Simulation summary

| formula | symmetry | case | theory | remark | result |
|---|---|---|---|---|---|
| GeInPd₄Pt | P4/mmm, no. 123 | neutral In antisite on the Pd site, simulation box of 28 atoms | r2SCAN | - | density of states within about 0.4 eV of the Fermi level 0.209 states/eV per atom |
| Pb₇Se₈Sn | P-1, no. 2 | neutral Pb vacancy defect (site 3 of 4), supercell size: 32 atoms, reference: pure elements | PBEsol | doubtful | formation energy 1.54 eV |